Formula & Case & Theory & Remark & Mean O 1s binding energy shift in the initial-state approximation, relative to the same atoms without the defect [eV] \\
\hline
amorphous InGaZnO4 & 13 O atoms (those within 4 Å of the defect) at interstitial H (charge -1; as H on metal; nearest metals Zn at 1.6 Å, Zn at 1.7 Å, Ga at 2.5 Å, Ga at 2.8 Å and In at 3.5 Å) & DFT (r2SCAN) & not checked against measurements; a learned potential made the glass; usually not the lowest form at this charge; includes a lasting rearrangement of the glass; without the cell's charged background, about 0.2 eV higher per unit of positive charge & -0.17 \\